Calculated properties

formula	space group	system	theory	remark	result
orthorhombic MoHfV2Se8	Cmmm	-	DFT-PBEsol	-	density of electronic states g(E) within roughly 0.4 eV on either side of the Fermi level 0.710 states/eV per atom; spin polarization ratio near the Fermi energy 20.76 %; largest local magnetic moment (spin contribution) 1.092 μB
Mn5Si3-type Y5Si3	-	-	DFT-r2SCAN	-	density of electronic states g(E) within roughly 0.4 eV on either side of the Fermi level 0.553 states/eV per atom
MoGeSi	P21/m	+3% uniaxial strain along [100]	PW91	-	density of electronic states g(E) within roughly 0.4 eV on either side of the Fermi level 0.154 states/eV per atom
Zr2WSiO8	R3m	+1.5% uniaxial strain along [0001]	DFT-PBEsol	doubtful: the average over energy may be far from the value at the Fermi level itself, and can even change the other way	density of electronic states g(E) within roughly 0.4 eV on either side of the Fermi level 0.344 states/eV per atom